DFT results

RuCp2 adsorbed on amorphous SiO2 with 4.1 F per nm², undissociated, 0.69 molecules/nm² by ωB97M-V//r2SCAN+rVV10 (remark: not checked against measurements; one small patch, and a learned potential made the glass; the surface is metastable, as it has a lower form) → binding energy to the surface (negative if bound) -0.65 eV